crystal; symmetry; theory; ΔH_f [eV per atom]
S₂O₃F₄; P1, #1; r2SCAN+D3; -1.53